CuSnAsSb [R3m] was studied in PBEsol, where its stiffness matrix element C13 equals 38.41 GPa, its stiffness matrix element C33 equals 86.12 GPa, its stiffness matrix element C44 equals 11.16 GPa, its ħω_p (directional average) equals 4.119 eV, its intraband plasma energy for polarisation parallel to the basal plane equals 4.304 eV and its Drude ħω_p (c-axis component) equals 3.722 eV.
tetragonal In2MnSc3 [P4/mmm, #123] was studied in PBEsol, where its stiffness matrix element C13 equals 70.70 GPa, its stiffness matrix element C33 equals 96.72 GPa, its stiffness matrix element C44 equals 63.10 GPa, its largest single-site spin moment (m_max) equals 1.010 Bohr magnetons, its ν_H equals 0.285 and its polycrystalline longitudinal sound velocity equals 4.869 km/s.
Within PBEsol, hexagonal HTeY [P63/mmc, #194] is found to have a stiffness matrix element C13 of 38.88 GPa, a stiffness matrix element C33 of 153.3 GPa, a stiffness matrix element C44 of 66.44 GPa, a ν_H of 0.188, a polycrystalline longitudinal sound velocity of 4.916 km/s and a S-wave velocity of the polycrystalline material of 3.049 km/s.
rhombohedral LiNSTh [R-3m, #166] was studied in optPBE-vdW, where its stiffness matrix element C13 equals 47.73 GPa, its stiffness matrix element C33 equals 128.1 GPa, its stiffness matrix element C44 equals 51.21 GPa, its ν_H equals 0.266, its polycrystalline longitudinal sound velocity equals 4.816 km/s and its S-wave velocity of the polycrystalline material equals 2.718 km/s.
Within PBEsol, tetragonal Al2As7B3Ga2 [I-4m2, #119] is found to have a stiffness matrix element C13 of 60.57 GPa, a stiffness matrix element C33 of 171.4 GPa, a stiffness matrix element C44 of 67.82 GPa, a ν_H of 0.237, a Vickers hardness (empirical model) of 8.817 GPa and a polycrystalline longitudinal sound velocity of 5.936 km/s.
Within HSE06, tetragonal Al2SiTi [I4/mmm, #139] is found to have a stiffness matrix element C13 of 47.38 GPa, a stiffness matrix element C33 of 254.7 GPa, a stiffness matrix element C44 of 88.63 GPa, a ν_H of 0.199, a polycrystalline longitudinal sound velocity of 8.368 km/s and a S-wave velocity of the polycrystalline material of 5.133 km/s.
HfNi2Cu [I-4m2] was studied in PBEsol, where its stiffness matrix element C13 equals 132.8 GPa, its stiffness matrix element C33 equals 276.3 GPa, its stiffness matrix element C44 equals 90.81 GPa, its ħω_p (directional average) equals 4.466 eV, its intraband plasma energy for polarisation parallel to the basal plane equals 4.901 eV and its mean ρ_0 × λ over crystal directions equals 15.05 10⁻¹⁶ Ω m².
tetragonal In2NiPd [P4/mmm, #123] was studied in PBEsol, where its stiffness matrix element C13 equals 127.5 GPa, its stiffness matrix element C33 equals 163.2 GPa, its stiffness matrix element C44 equals 65.92 GPa, its ν_H equals 0.376, its polycrystalline longitudinal sound velocity equals 4.297 km/s and its S-wave velocity of the polycrystalline material equals 1.916 km/s.
Within vdW-DF-cx, rhombohedral AsCdSeY [R3m, #160] is found to have a stiffness matrix element C13 of 41.02 GPa, a stiffness matrix element C33 of 73.49 GPa, a stiffness matrix element C44 of 3.91 GPa, a ν_H of 0.432, a polycrystalline longitudinal sound velocity of 3.448 km/s and a S-wave velocity of the polycrystalline material of 1.194 km/s.
Within PBEsol, LiAlS2 [P-3m1] is found to have a stiffness matrix element C13 of 17.96 GPa, a stiffness matrix element C33 of 112.5 GPa, a stiffness matrix element C44 of 28.51 GPa, a ν_H of 0.230, a polycrystalline longitudinal sound velocity of 6.870 km/s and a S-wave velocity of the polycrystalline material of 4.070 km/s.
CaGeTe2 [R-3m] was studied in LDA, where its stiffness matrix element C13 equals 36.61 GPa, its stiffness matrix element C33 equals 84.56 GPa, its stiffness matrix element C44 equals 47.34 GPa, its ν_H equals 0.230, its polycrystalline longitudinal sound velocity equals 4.170 km/s and its S-wave velocity of the polycrystalline material equals 2.469 km/s.
Within PBEsol, tetragonal AlSr3 [P4/mmm, #123] is found to have a stiffness matrix element C13 of 13.54 GPa, a stiffness matrix element C33 of 23.77 GPa, a stiffness matrix element C44 of 13.62 GPa, a ħω_p (directional average) of 2.992 eV, an intraband plasma energy for polarisation parallel to the basal plane of 3.001 eV and a Drude ħω_p (c-axis component) of 2.975 eV.
tetragonal Al2InZr [I-4m2, #119] was studied in HSE06, where its stiffness matrix element C13 equals 45.57 GPa, its stiffness matrix element C33 equals 197.1 GPa, its stiffness matrix element C44 equals 83.05 GPa, its ν_H equals 0.191, its polycrystalline longitudinal sound velocity equals 6.006 km/s and its S-wave velocity of the polycrystalline material equals 3.711 km/s.
Within PBEsol, tetragonal CoCu8 [I4/mmm, #139] is found to have a stiffness matrix element C13 of 151.7 GPa, a stiffness matrix element C33 of 213.0 GPa, a stiffness matrix element C44 of 103.3 GPa, a largest single-site spin moment (m_max) of 1.077 Bohr magnetons, a ν_H of 0.337 and a polycrystalline longitudinal sound velocity of 5.241 km/s.
Within PBEsol, tetragonal aluminium monoxycarbide [I-42d, #122] is found to have a stiffness matrix element C13 of 120.9 GPa, a stiffness matrix element C33 of 264.1 GPa, a stiffness matrix element C44 of 121.4 GPa and a ν_H of 0.290.
hexagonal O3PdSr [P6322, #182] was studied in SG4, where its stiffness matrix element C13 equals 64.35 GPa, its stiffness matrix element C33 equals 261.3 GPa, its stiffness matrix element C44 equals 45.74 GPa, its ν_H equals 0.311, its polycrystalline longitudinal sound velocity equals 5.331 km/s and its S-wave velocity of the polycrystalline material equals 2.791 km/s.
Within PBEsol, tetragonal Cu2SiTi [P4/mmm, #123] is found to have a stiffness matrix element C13 of 117.0 GPa, a stiffness matrix element C33 of 210.8 GPa, a stiffness matrix element C44 of 82.39 GPa, a ħω_p (directional average) of 4.622 eV, an intraband plasma energy for polarisation parallel to the basal plane of 4.700 eV and a Drude ħω_p (c-axis component) of 4.461 eV.
trigonal H2SSeY2 [P-3m1, #164] was studied in PBEsol, where its stiffness matrix element C13 equals 43.79 GPa, its stiffness matrix element C33 equals 179.3 GPa, its stiffness matrix element C44 equals 74.43 GPa, its ν_H equals 0.191, its polycrystalline longitudinal sound velocity equals 6.025 km/s and its S-wave velocity of the polycrystalline material equals 3.723 km/s.
Zr2MoIn [P4/mmm] was studied in HSE06, where its stiffness matrix element C13 equals 90.69 GPa, its stiffness matrix element C33 equals 157.0 GPa, its stiffness matrix element C44 equals 37.02 GPa, its ν_H equals 0.337, its polycrystalline longitudinal sound velocity equals 4.806 km/s and its S-wave velocity of the polycrystalline material equals 2.381 km/s.
tetragonal AlFe2Si [P4/mmm, #123] was studied in HSE06, where its stiffness matrix element C13 equals 128.0 GPa, its stiffness matrix element C33 equals 444.4 GPa, its stiffness matrix element C44 equals 154.0 GPa, its ν_H equals 0.227, its polycrystalline longitudinal sound velocity equals 8.329 km/s and its S-wave velocity of the polycrystalline material equals 4.953 km/s.
Within PBEsol, LiIrSe2 [P-3m1] is found to have a stiffness matrix element C13 of 36.99 GPa, a stiffness matrix element C33 of 67.82 GPa, a stiffness matrix element C44 of 33.46 GPa, a ν_H of 0.248, a polycrystalline longitudinal sound velocity of 3.816 km/s and a S-wave velocity of the polycrystalline material of 2.209 km/s.
tetragonal H2Sr2Te [I4/mmm, #139] was studied in PBEsol, where its stiffness matrix element C13 equals 23.23 GPa, its stiffness matrix element C33 equals 53.90 GPa, its stiffness matrix element C44 equals 22.70 GPa, its ν_H equals 0.246, its polycrystalline longitudinal sound velocity equals 3.913 km/s and its S-wave velocity of the polycrystalline material equals 2.272 km/s.
trigonal MnNiPdSe6 [P312, #149] was studied in rVV10 (remark: not the ground state), where its stiffness matrix element C13 equals 34.43 GPa, its stiffness matrix element C33 equals 55.37 GPa, its stiffness matrix element C44 equals 13.84 GPa, its largest single-site spin moment (m_max) equals 2.829 Bohr magnetons and its ν_H equals 0.319.
tetragonal Cl4K2Te [I4/mmm, #139] was studied in PBEsol, where its stiffness matrix element C13 equals 4.80 GPa, its stiffness matrix element C33 equals 19.60 GPa, its stiffness matrix element C44 equals 4.49 GPa, its ν_H equals 0.274, its polycrystalline longitudinal sound velocity equals 2.765 km/s and its S-wave velocity of the polycrystalline material equals 1.543 km/s.